DFT results

Sn2CaS5 [Pmmn], free-standing 2D crystal, thickness of 3 layers | HSE06+D3(BJ) | ionization energy 7.01 eV
Mg2CdSe3 [Cc], (010) surface, 6.3 Å film | N12-SX | ionization energy 6.38 eV
Cs2PdH2 [Pnnm], (001) surface, 8.1 Å film | DFT-LDA | ionization energy 3.26 eV
RbGaSbH [P3m1], (11-20) surface, 4.4 Å film | HSE06 hybrid DFT | ionization energy 4.17 eV
AgMgCl3 [P-31m], (10-10) slab, thickness t = 5.7 Å | N12 | ionization energy 7.23 eV
B3P2As [P3m1], (11-20) slab, thickness t = 8.1 Å | r2SCAN meta-GGA | ionization energy 5.72 eV
CaK2Br4 [C2/m], (100) slab, thickness t = 6.1 Å | HSE06 hybrid DFT | ionization energy 6.76 eV
ordered GeSe0.5Te0.5 [R3m], (11-20) slab, thickness t = 8.2 Å | DFT (PBEsol) | ionization energy 4.72 eV